Calculated properties

When the splitting of SiH$_{3}$N(CH$_{3}$)$_{2}$* into N(CH$_{3}$)$_{2}$* and SiH$_{3}$* on the silicon-terminated (10-12) face of NbSi$_{2}$ already carrying 16.3 adsorbed fluorine atoms per square nanometer (A = 1.53 nm²) is calculated with rev-vdW-DF2 (remark: the layer has a lower arrangement that the search missed; a structure isn't fully relaxed; the surface itself rearranges; the layer rearranges into a higher form than its reference, and a lower one may exist; may include a further rebuilding of the surface; the barrier may be too low, as DFT didn't follow the whole path), the N-Si bond length in the transition state (breaking bond) is 2.59 angstrom, the modulus of the imaginary harmonic frequency of the transition structure on a rigid slab is 90 cm-1, the transition-state net Bader charge of the adsorbate is 0.43 e and the ZPE correction to the forward barrier is -0.10 eV.
We ran DD-r²SCAN on Ge on Al's site next to Hf on Al's site in wurtzite AlN [P63mc] (in its lowest form at each charge) (remark: not checked against measurements) and found that its P$_{min}$ (q = -1, E$_{F}$ at VBM), lowest principal value of the elastic dipole tensor P$_{ij}$ (P > 0 for expansion) is 12.6 eV, its second-largest principal value of the elastic dipole tensor P$_{ij}$ at q = -1 with the Fermi level at the valence band edge (positive sign for expansion) is 24.5 eV and its largest principal value of the elastic dipole tensor in charge state -1 with the Fermi level at the VBM (positive for lattice expansion) is 27.7 eV.
When an O atom (in a molecule with no bond to the surface; bonded to H and O; donating an H bond to O; one of 2 alike) of intact adsorbed H2O2 on amorphous InGaZnO$_{4}$ surface at a coverage of 6.9 OH per nm² (adsorbed at an areal density of 0.86/nm²) is calculated with r²SCAN ΔSCF on r²SCAN+rVV10 geometries (remark: not checked against measurements; one small patch, and a learned potential made the glass; the surface is metastable, as it has a lower form; less sure, as electrons probably drifted into a level that the hole pulls down), the BE(O 1s) − BE(O 1s of O bonded to H and O in gaseous H$_{2}$O$_{2}$) is -3.04 eV and the final-state (screening) part of the O 1s shift relative to O bonded to H and O in gaseous H$_{2}$O$_{2}$ is -2.53 eV.
We ran ωB97M-V/SMD//B3LYP-D4 with 12 explicit outer waters and a learned potential's vibrations on the aqueous conversion of [Hg(C2O4)(OH)(H2O)]⁻ (seesaw, singlet, ligand bound by 2 carboxyl O) to [Hg(C2O4)(OH)]⁻ (T-shaped, singlet, ligand bound by 2 carboxyl O) (balanced by liquid water; ligand, in any protonation state: oxalate) (remark: not checked against measurements; unsure by about 10 kJ/mol) and found that its standard Gibbs energy change (ΔG°, 25 °C) is 14.0 kJ/mol.
We ran LDA on a parallel two-layer stack of MgCl$_{2}$ on PtS$_{2}$ during interlayer slip from the AbC AbC state to the AbC BcA state (stacking listed bottom to top, anions in uppercase, layers strained to a common in-plane lattice constant) (remark: not checked against measurements) and found that its ideal interlayer shear strength for sliding from AbC AbC stacking is 302 MPa.
When H_i close to the Ge(001)–HfO$_{2}$ boundary (3.9 Å into the Ge from interface 1, the upper (001) face of Ge against HfO2, bonded to 1 Ge at charge +1, bonded to 1 Ge at charge -1, Fermi level at the VBM of Ge, against H2 molecules) is calculated with r²SCAN (remark: one site in one model; its depth differs with its charge; not checked against measurements), the formation energy (q = -1) is 1.46 eV.
When interstitial Mo in wurtzite GaN [P63mc] (charge +3, spin 3/2, about Cs symmetry, nucleus: Ga with 4 N at 1.91 to 2.02 Å, 2.81 Å from the atom with the most spin) is calculated with PBEsol on HSE06 geometries (remark: the sign means little, as η is near 1), the ⁶⁹Ga quadrupole coupling constant is 26.0 MHz.
We ran rev-vdW-DF2 on SiN(C(CH3)(NCH(CH3)2))(CH(CH3)2) adsorbed on Ni/Si-terminated NiSi(010) (axes b < a < c) (remark: the surface itself rearranges) and found that its nearest surface Si distance from adsorbate N is 1.88 angstrom, its nearest surface Ni distance from adsorbate Si is 2.33 angstrom, its shortest bond between an Si atom of the adsorbate and an Si atom of the surface is 2.36 angstrom, its maximum C-C bond length within the adsorbate is 1.53 angstrom, its longest carbon-nitrogen bond length in the adsorbate is 1.50 angstrom and its N-Si bond length of the adsorbed species is 1.85 angstrom.
We ran collision-limit rate theory on ωB97M-V//ωB97X-D3(BJ) on the gas-phase protolysis Hf(NH2)2F2 + NH3 → Hf(NH2)3F + HF (remark: this method missed its lab check on rates; no saddle was found, and the real rate may be far lower) and found that its base-10 logarithm of an upper bound on the probability of reaction per collision (100 °C, high-pressure limit) is -16.5, its base-10 logarithm of an upper bound on the probability of reaction per collision (200 °C, high-pressure limit) is -13.0, its base-10 logarithm of an upper bound on the probability of reaction per collision (300 °C, high-pressure limit) is -10.8 and its base-10 logarithm of an upper bound on the probability of reaction per collision (400 °C, high-pressure limit) is -9.1.
We ran PBEsol on the band of the Si-O stretch of OH bonded to Si (one mode per cell) at the reacting site after the step O-HfCl3* + H2S → O-HfCl2(SH)* + HCl (earlier: HfCl4 binds at O-H and loses Cl as HCl) on α-cristobalite SiO2(101) with 4.9 single silanols per nm² (1.6 nm² cell) (remark: such values missed their lab check in r2SCAN+rVV10; the product may have lower forms) and found that its ω$_{harm}$ is 935 cm-1.
We ran PBEsol ΔSCF on r²SCAN+rVV10 geometries on a surface O atom (bonded to 3 Al, and to Hf of the adsorbate; 0.2 Å above the adsorbate-free surface's top heavy atom; one of 2 alike) beside intact adsorbed HfCl4 on Al$_{2}$O$_{3}$(1-102) (α phase, clean surface) (adsorbed at an areal density of 0.82/nm²) (remark: its lab check passed, but had no case like this) and found that its binding energy E$_{b}$ of the oxygen 1s level with respect to the vacuum level of the surface without adsorbates (calibrated to one measured line) is 535.82 eV and its O 1s CLS relative to the substrate component is -0.31 eV.
When a surface Co atom (bonded to 9 Co, and to C and 2 Co of the adsorbate; 0.1 Å above the adsorbate-free surface's top heavy atom) beside the adsorbed product of the step CCTBA → CO* + C11H10Co2O5* (CCTBA dissociates at its Co-C bond) on bare Co(0001) (coverage 1.19 per nm²) is calculated with PBEsol ΔSCF on r²SCAN+rVV10 geometries (remark: its lab check passed, but had no case like this; its calibration, in a metal, may not carry over; the product may have lower forms; about the mean of a spin-split line), the BE(Co 2p3/2) relative to the Fermi edge with single-line experimental calibration is 778.28 eV.
When the oxygen-nitrogen pair ($\mathrm{O_{i}}$–$\mathrm{N_{Si}}$) in diamond cubic silicon (total magnetization (μB): 0 for q = +1, 1 for q = 0) is calculated with DD-r²SCAN (remark: such values missed their lab check), the Franck–Condon relaxation energy in charge state +1 after a vertical transition from charge state 0 is 0.22 eV and the Franck–Condon relaxation energy in charge state 0 after a vertical transition from charge state +1 is 0.62 eV.
When a bilayer of GaSe-type Ga2SeTe (Se-Ga-Ga-Te from the bottom) on ZrSe2 midway between AbC AccA and AbC BaaB stacking (stacking listed bottom to top, anions in uppercase, layers strained to a common in-plane lattice constant) is calculated with LDA (remark: not checked against measurements; rough, as the gap is nearly or fully closed), the energy relative to AbC AccA stacking is 24.78 meV per unit cell, the van der Waals gap (distance between facing atomic planes) is 3.093 angstrom and the Δφ (electrostatic potential in vacuum, above minus below) is 507.8 mV.
When the vacancy-aluminum pair ($\mathrm{v_{N}}$–$\mathrm{Al_{Si}}$) in β-silicon nitride (N site, CN = 3 (Si), d$_{avg}$ = 1.74 Å, M = 1 μB (q = -1), 0 μB (q = -2)) is calculated with r²SCAN (remark: the pair isn't bound at some charges; such barriers missed their lab check, and real ones can be far lower), the electron capture barrier E$_{b}$ (classical, CCD, initial charge state q = -1) is 0.16 eV, the activation barrier for capture of an electron at charge -1, Marcus model is 0.16 eV, the ΔE$_{b}$ for hole capture, q = -2 (classical, from potential energy curves along the configuration coordinate) is 2.40 eV and the activation barrier for capture of a hole at charge -2, Marcus model is 1.77 eV.
When the reaction Rh(C2H4)2(acac)* → Rh(C2H4)(acac)* + C2H4* on Rh(111) precovered with 15.9 Zn per nm² (1.57 nm² cell, acac: acetylacetonate) is calculated with rev-vdW-DF2 (remark: this method missed its lab check on clean surfaces' barriers), the intrinsic activation energy of the surface step, from the adsorbed reactant is 0.70 eV and the transition-state energy referenced to the vapor-phase reactant is -0.10 eV.
We ran r²SCAN+rVV10 on antipolar orthorhombic (Pbca) ZrO2 with uncompensated vacancies on 1.56% of the O sites (clamped to the polar phase's (001) plane at -2% biaxial strain, in its own lowest orientation, Zr32O63 cell) and found that its effective coordination number of Zr is 6.7, its average length of bonds to Zr is 2.149 angstrom, its effective coordination number of O is 3.4 and its average length of bonds to O is 2.147 angstrom.
When an O vacancy in amorphous In2O3 (mean over samples) is calculated with HSE06 (relaxed in HSE06) + transition-state theory with r²SCAN prefactors (remark: a learned potential made the glass; not checked against measurements; some of HISS's saddles weren't converged), the log₁₀(D / cm² s⁻¹) in charge state +2 at 100 °C is -17.3 and the log₁₀(D / cm² s⁻¹) in charge state +2 at 200 °C is -13.8.
We ran HSE06 on gallium-site chromium ($\mathrm{Cr_{Ga}}$) in 3C-gallium phosphide (charge 0, spin 3/2, about C3v symmetry, nucleus: Ga with 4 P at 2.35 to 2.36 Å, 3.81 Å from the atom with the most spin, mean of 3 alike) (remark: the isotropic part lacks core polarization) and found that its A$_{iso}$(⁶⁹Ga) is 10.9 MHz and its ⁶⁹Ga anisotropic hyperfine parameter b (A∥ = a + 2b) is 0.23 MHz.
When CH$_{3}$CH$_{2}$I(ads) → CH$_{3}$CHI(ads) + H(ads) on Ru(0001) at a CH$_{2}$CHCHCH$_{2}$ precoverage of 2.0 nm⁻² (A = 1.02 nm²) is calculated with rev-vdW-DF2 (remark: this method missed its lab check on clean surfaces' barriers; any barrier to entering the layer is left out; only an estimate, as no saddle converged; further bonds break past the saddle; the top lies below the separated reactants or products), the transition-state energy referenced to the vapor-phase reactant is -0.62 eV.
We ran LC-ωPBE-D3(BJ)/SMD//B3LYP-D4 on the aqueous oxidation of the Si-C bond of Si(OH)$_{2}$F-CH$_{3}$ (a cluster model of a low-k organosilicate) by HO$_{2}$⁻ (reactants plus 3 explicit H2O, etchant conc. 1 M, multistep oxidative route) (remark: this method missed its lab check) and found that its relative Gibbs energy of the pre-reactive complex (25 °C, separated reactants as zero) is -14.9 kJ/mol, its Gibbs free energy change at 25 °C from the separated reactants to transition state 1 (Si-O bond-forming step) is 23.7 kJ/mol, its ΔG of the adduct intermediate with respect to the separate reactants at 25 °C is -1.7 kJ/mol, its relative Gibbs free energy of transition state 2 vs. separated reactants, C–O bond forming, Si–C and O–O bonds breaking and H transfer, at 25 °C is 143.1 kJ/mol and its free energy of the product complex with respect to the isolated reactants at 25 °C is -338.0 kJ/mol.
We ran r²SCAN on a free-standing 1.13 nm thick (112) film of NbAs [I41md] (10 atomic layers, unlike faces with the top one Nb-terminated, with 3.2 F atoms/nm² adsorbed in an ordered layer on the top face, 300 K, current along [1-10], by projection on atomic spheres) (remark: magnetic here, unlike the bulk, perhaps spuriously; functionals differ widely on its moments; very sensitive to the Fermi level) and found that its G$_{layer}$/G$_{total}$ (ballistic, layer 6 from the top, As) is 1.2 %, its G$_{layer}$/G$_{total}$ (ballistic, layer 7 from the top, Nb) is 14.7 %, its G$_{layer}$/G$_{total}$ (ballistic, layer 8 from the top, As) is 1.6 %, its G$_{layer}$/G$_{total}$ (ballistic, layer 9 from the top, Nb) is 21.6 % and its G$_{layer}$/G$_{total}$ (ballistic, layer 10 from the top, As) is 1.5 %.
We ran PBEsol ΔSCF on r²SCAN+rVV10 geometries on a Hf atom (bonded to 4 Br, and to 4 O of the surface) of intact adsorbed HfBr4 on OH-terminated anatase TiO$_{2}$(001) (4.7 terminal OH nm⁻²) (adsorbed at an areal density of 0.78/nm²) (remark: its lab check passed, but had no case like this; the real surface's full reconstruction is left out; its calibration, in a metal, may not carry over; less sure for a transition metal in a compound) and found that its binding energy E$_{b}$ of the hafnium 4f7/2 level with respect to the vacuum level of the surface without adsorbates (calibrated to one measured line) is 21.93 eV.
When substitutional Nb on the N site (Nb_N) in freestanding monolayer h-BN is calculated with rev-vdW-DF2 (remark: the same atoms are lower as another defect; the conduction band edge is a weakly bound state; such values missed their lab check), the (1+/0) level's depth below the conduction band minimum is 3.39 eV and the (0/1−) level's depth below the conduction band minimum is 1.04 eV.
When wurtzite GaN with Zn on 16.7% of the cation sites and Si on 16.7% of the cation sites ((0001) film at -2% biaxial strain, one quasi-random Ga32Zn8Si8N48 cell, lowest unconstrained path found for polarization reversal in 48 formula units) is calculated with PBEsol (remark: not checked against measurements), the polarization reversal barrier is 113.8 meV per formula unit.
We ran harmonic transition-state theory on rev-vdW-DF2 on the elementary step Hf(NH)Br$_{2}$* + H* → Hf(NH)Br* + HBr* on Hf/N-terminated HfN(100) (remark: this method missed its lab check on barriers; freeing the products takes more than this barrier; the path's real top is probably higher; only an estimate, as no saddle converged; a reactant or product has no intact minimum) and found that its log10 of the forward rate constant in s⁻¹ at 200 °C, per site at unit coverages is -14.6, its log10 of the forward rate constant in s⁻¹ at 300 °C, per site at unit coverages is -9.6 and its log10 of the forward rate constant in s⁻¹ at 400 °C, per site at unit coverages is -6.1.
We ran DD-r²SCAN on Mg on Si's site next to Si on C's site in 4H-SiC [P63mc] (on the hexagonal site of Si and the quasi-cubic site of C, net spin 2 μB at charge +2 and 1 μB at charge +1, in a metastable form at charge +2) (remark: it has rearranged away from the named sites; one charge is never the lowest (negative U)) and found that its (2+/1+) level relative to the valence band maximum is 0.92 eV and its (2+/1+) level's depth below the conduction band minimum is 2.58 eV.
We ran r²SCAN+rVV10 on a Zr atom (in C9H17N2Zr; bonded to 2 N and 5 C, and to 2 O of the surface) of the adsorbed product of the step O-H* + ZrCp(NMe2)3 → O-Zr(C5H5)(NMe2)2* + HNMe2 on hydroxylated wurtzite ZnO(0001) with a bridging OH density of 5.6 × 10¹⁴ cm⁻² (adsorbed at an areal density of 0.92/nm²) (remark: the slab has an unscreened polarization field; the product may have lower forms) and found that its min. Zr-N bond distance is 2.43 angstrom, its length of the longest zirconium–nitrogen bond is 2.46 angstrom, its min. Zr-C bond distance is 2.58 angstrom, its length of the longest zirconium–carbon bond is 2.61 angstrom, its distance from Zr to the nearest surface O atom is 1.87 angstrom and its maximum Zr–O bond distance to the substrate is 2.06 angstrom.
When an O atom (bonded to 3 In and 1 Ga; 2.73 Å from the defect) at an O vacancy (charge +2; the missing O was bonded to 3 In and 1 Ga; nearest metals In at 2.2 Å, Ga at 2.2 Å, In at 2.3 Å, In at 2.5 Å and In at 3.3 Å) in In-Ga-O in the amorphous phase (In:Ga at. ratio 3:1) is calculated with r²SCAN (remark: such values missed their lab check; a learned potential made the glass; the structure isn't a minimum in HSE06), the C_Q (e²qQ/h) of ¹⁷O is 2.13 MHz and the quadrupole asymmetry parameter η is 0.43.
We ran r²SCAN on a Ga atom (bonded to 5 O; to 4 O without the defect; 2.39 Å from the defect) at an O vacancy (charge +2; the missing O was bonded to 1 Ga and 2 Zn; nearest metals Zn at 1.9 Å, Ga at 2.4 Å, Zn at 2.4 Å, Ga at 2.7 Å and Zn at 2.8 Å) in Ga-Zn-O in the amorphous phase (Ga:Zn at. ratio 1:1) (remark: not checked against measurements; a learned potential made the glass; without the cell's charged background, about 0.2 eV higher per unit of positive charge; with the core hole its sign may differ) and found that its initial-state contribution to the Ga 1s binding energy shift from the average over Ga atoms in the defect-free film is 0.18 eV and its defect-induced initial-state shift in the Ga 1s binding energy of the same atom is 0.46 eV.
When Sn on La's site in hexagonal La2O3 [P-3m1] (net spin 1 μB at charge 0 and 0 μB at charge -1) is calculated with HSE06 (remark: one charge is never the lowest (negative U); the host also self-traps holes; such barriers missed their lab check, and real ones can be far lower), the ΔE$_{b}$ for hole capture, q = -1 (classical, from potential energy curves along the configuration coordinate) is 0.52 eV and the activation barrier for capture of a hole at charge -1, Marcus model is 0.37 eV.
We ran PBEsol + Kubo-Greenwood on randomly placed Cu atoms on Zr sites in ZrN [Fm-3m] (12.0 per 100 lattice sites, or 24% of the Zr sites, atoms at rest, averaged over directions) (remark: the lattice partly rebuilt itself on relaxing; not fully relaxed) and found that its electrical resistivity in the T → 0 limit is 225 μΩ·cm and its concentration-normalised residual resistivity of the defects is 19 μΩ cm per % of sites.